First-principles data

## cubic GePtZr [F-43m, #216]
r²SCAN with the gap of HSE06, with independent particles results
film's extinction coefficient k at 365 nm: 3.56
film's refractive index n at 365 nm: 4.43

## In3SeS3 [I-43m]
r²SCAN, with independent particles results
film's extinction coefficient k at 365 nm: 1.21
film's refractive index n at 365 nm: 3.62

## Sc3Os3Ge2Si [P-62m]
r²SCAN, with independent particles results
film's extinction coefficient k at 365 nm: 2.82
film's refractive index n at 365 nm: 3.83

## rhombohedral ordered ScZr0.8Ti0.2CoNiAs2 [R3m, #160]
r²SCAN with the gap of HSE06, with independent particles results
film's extinction coefficient k at 365 nm: 2.45
film's refractive index n at 365 nm: 4.04

## monoclinic Si10Ta2W3 [C2/m, #12]
r²SCAN, with independent particles results
film's extinction coefficient k at 365 nm: 2.61
film's refractive index n at 365 nm: 4.27

## trigonal Bi2CaMg2 [P-3m1, #164]
r²SCAN with the gap of HSE06, with independent particles results
film's extinction coefficient k at 365 nm: 3.10
film's refractive index n at 365 nm: 3.43

## monoclinic O9Sc2Ti3 [Cc, #9]
r²SCAN with the gap of HSE06, with independent particles results
film's extinction coefficient k at 365 nm: 0.00
film's refractive index n at 365 nm: 2.46

## monoclinic Au12Re3Ta8W [Pm, #6]
r²SCAN, with independent particles results
film's extinction coefficient k at 365 nm: 2.59
film's refractive index n at 365 nm: 2.53

## wurtzite gallium antimonide [P63mc, #186]
r²SCAN with the gap of HSE06, with independent particles results
film's extinction coefficient k at 365 nm: 2.71
film's refractive index n at 365 nm: 4.63

## hexagonal LaPb2SSe4SnTl [P63mc, #186]
r²SCAN with the gap of HSE06, with independent particles results
film's extinction coefficient k at 365 nm: 2.82
film's refractive index n at 365 nm: 3.85

## rhombohedral CuLaO3 [R-3c, #167]
r²SCAN+U with the gap of HSE06, with independent particles results
film's extinction coefficient k at 365 nm: 2.10
film's refractive index n at 365 nm: 1.86

## rhombohedral BiSe3Si [R-3, #148]
r²SCAN with the gap of HSE06, with independent particles results
film's extinction coefficient k at 365 nm: 2.17
film's refractive index n at 365 nm: 4.32